Simulation summary

## hydroxylated (1̄11) surface of monoclinic ZrO₂, with 4.5 bridging OH groups per nm², reaction [C2H3O2]* + MoCl5 → Cl* + [C2H3O2]MoCl4* at a full inhibitor layer of acetic acid (bound by AcOH + OH* → C2H3O2* + H2O; 4.5 per nm²), less one molecule per cell,, 1.33 nm² cell, gas at 10 Pa
transition-state theory on r2SCAN+rVV10 results
remark: not checked against measurements; from a constrained structure, not a true saddle; in the adsorbed product the ligand only bridges to the surface; the product can fall back, so it assumes a further step that takes 1 s; the true top may be higher; with estimated vibrations
log10(r_net / s⁻¹) per site at 250 °C, competing reactions neglected: -3.8
log10(r_net / s⁻¹) per site at 400 °C, competing reactions neglected: -6.1
log10(r_net / s⁻¹) per site at 550 °C, competing reactions neglected: -7.5

## amorphous In-Ga-Zn oxide (In:Ga:Zn = 4:2:3), O atom (neighbours Zn at 1.88 Å (which has 4 O), Zn at 1.90 Å (4 O), Zn at 1.95 Å (4 O); 2.34 Å from the defect) at interstitial H (charge -1; as H on metal; nearest metals Ga at 1.6 Å, Zn at 2.0 Å, In at 2.7 Å, Zn at 3.0 Å and Zn at 3.3 Å)
r2SCAN ΔSCF results
remark: not checked against measurements; a learned potential made the glass; usually not the lowest form at this charge; without the cell's charged background, about 0.2 eV higher per unit of positive charge
O 1s BE shift vs. mean O BE of the defect-free film: -0.16 eV

## SiBr₂ adsorbed on the Si-terminated Mo₅Si₃(110) surface
RPBE//rev-vdW-DF2 results
remark: the same calculation in rev-vdW-DF2 missed its lab check on binding energies
Gibbs free energy change on adsorption (harmonic) at 200 °C and 10 Pa: -0.46 eV
Gibbs free energy change on adsorption (harmonic) at 300 °C and 10 Pa: -0.20 eV
Gibbs free energy change on adsorption (harmonic) at 400 °C and 10 Pa: 0.06 eV

## Si₀.₅Ge₀.₅(100) 2×1 with a single Cl bonded to each dimer atom, etch step (*Si)SiCl3 + Cl(g) → *Si• + SiCl4(g) (Cl• breaking the last Si-Si back bond; once the site has reacted with 2 Cl2), 1.22 nm² cell
HSE06-D3(BJ)//r2SCAN+rVV10 results
remark: this method missed its lab check on barriers; includes the strain of a crowded layer; one random arrangement of the alloy; semilocal DFT tends to lower or remove radicals' barriers
intrinsic activation energy (relative to the adsorbed reactant): 0.61 eV

## binding of neutral C₃H₄O₄ to [Sn(OH)₄(H₂O)₂] in water yielding [Sn(C₃H₂O₄)(OH)₂(H₂O)₂] and 2 H₂O, ligand, in any protonation state: malonate
PBE0-D3(BJ)/SMD//B3LYP-D4 with 12 explicit outer waters results
remark: not checked against measurements, and ωB97M-V/SMD's mean absolute error on binding constants is 1.8 log units
decadic logarithm of Keq at 25 °C: 6.8

## gas-phase dissociative electron attachment e⁻ + TiEtCl → TiEt⁻ + Cl
r2SCAN-D4//ωB97X-D3(BJ) results
remark: not checked against measurements
thermodynamic threshold energy at 0 K: 4.53 eV

## the gas-phase dissociative electron attachment e⁻ + Pt(CO)2 → Pt(CO)⁻ + CO
CCSD(T)//ωB97X-D3(BJ) results
remark: not checked against measurements
thermodynamic threshold energy at 0 K: 0.80 eV

## isolated F⁰–Rb⁰ atom pair, lowest electronic state found, head-on collision, by centre-of-mass energy
scalar-relativistic Hartree-Fock results
remark: not checked against measurements
closest-approach distance at 1000 eV: 0.4404 Å
closest-approach distance at 3000 eV: 0.2872 Å

## interstitial N at the coincidence interface of tetragonal WSi2(110) with N-terminated TiN(111), most stable interstitial site, one solute atom per 0.71 nm², matched at 4:9 surface cells, rotated by 0.2°, TiN strained by 1.2% and 0.4%
DFT-r2SCAN results
remark: not checked against measurements; an idealized interface, with no sites tried inside the TiN
segregation energy referenced to an interstitial site in bulk WSi₂ (negative values favor segregation): -3.75 eV

## non-crystalline In–Ga–Zn oxide with [In]:[Ga]:[Zn] = 1:1:4, Ga atom (bonded to 4 O; 3.86 Å from the defect) at an O vacancy (charge +2; the missing O was bonded to 1 In and 3 Zn; nearest metals Zn at 1.9 Å, Zn at 2.1 Å, In at 2.2 Å, Zn at 2.5 Å and Zn at 3.6 Å)
LAK on r2SCAN geometries results
remark: such values missed their lab check; a learned potential made the glass
⁷¹Ga C_Q: -18.7 MHz

## reaction Al(Me-amd)* → Al* + Me-amd* on Ir(111), Me-amd: N,N'-dimethylacetamidinate
r2SCAN+rVV10//rev-vdW-DF2 results
remark: this method puts whole depositions too far uphill
reaction energy with each species adsorbed separately: 0.34 eV

## gas-phase dissociation ZrCl(NMe2)2 → ZrCl(NMe2) + NMe2
ωB97M-V//ωB97X-D3(BJ) results
remark: not checked against measurements; a ground state's spin is unsure
BDE at 0 K: 4.03 eV